DFT results

- monoclinic hafnium oxide, vacancy–tungsten complex (Va_O–W_Hf), charge +1, spin 1/2, on the O site with 4 Hf at a mean 2.20 Å, about C1 symmetry, nucleus: W with 6 O at 1.94 to 2.21 Å, part of the defect and with the most spin: hybrid DFT (HSE06) (remark: transition-metal guests' couplings missed their lab check; much of the isotropic part may be the PAW potential's error; the PAW potential made test molecules' isotropic parts too large; the orbital term is left out, and may be large; the isotropic part lacks core polarization; in a test radical the isotropic part was over 25% off the all-electron value) smallest-magnitude principal value of A(¹⁸³W) -97.0 MHz, tungsten-183 principal hyperfine parameter (middle by magnitude) -129 MHz, tungsten-183 hyperfine interaction tensor eigenvalue of greatest magnitude -208 MHz